Simulation summary

* AlB2-type ScB2: MS2 calculated Eg 0.00 eV; vs measured: band gap = 0 eV (a metal, no gap)
* GeSiS3O (P1): HSE06@PBE calculated Eg 3.92 eV
* Bi, (11-20) surface slab, thickness ≈ 9 Å, As substituted for the outermost Bi: DFT (PBEsol) calculated Eg 0.00 eV
* ilmenite-type LiNbO3(0001) surface (R-3), 14.2 Å thick: optB88-vdW calculated Eg 3.85 eV; vs measured: bulk LiNbO3 (ferroelectric, R3c): optical gap = 3.78 eV (direct, optical absorption)